DFT results

## GaAlN2 (R3m), at 2 GPa
evGW0@r²SCAN results
theoretical direct gap E_g,dir: 4.591 eV

## tetragonal Ti-Cu compound Ti3Cu4 (#139), -0.5% [001] uniaxial strain
r²SCAN results
remark: without LO-TO splitting
top zone-centre optical mode: 323 cm⁻¹

## rhombohedral PdCo3GeSi3 (#146)
PET-OMat-S (machine-learned potential) results
elastic modulus C44: 69.83 GPa
VRH Poisson's ratio: 0.325
polycrystalline P-wave velocity: 6.059 km s⁻¹
shear sound speed (polycrystalline): 3.083 km s⁻¹
Debye characteristic temperature from elastic data: 447.9 K

## RbK2LaBr6 (R3), +1% biaxial strain in the (0001) plane
WC results
theoretical direct gap E_g,dir: 3.997 eV

## TaNbPd (P4/nmm)
HISS results
theoretical E_gap: 0.0 eV

## hexagonal Mg-Ga compound MgGa2 (#191)
r²SCAN results
remark: doubtful
mean carrier speed at the Fermi energy: 12.83 10⁵ m/s

## Ca2PSb2 (Immm)
PBEsol results
bulk modulus B: 52 GPa

## hexagonal Co2Si (cobalt silicide) (#189)
HSE06 results
minimum optical phonon frequency ω_min at the Γ point (imaginary modes negative): 97.00 cm⁻¹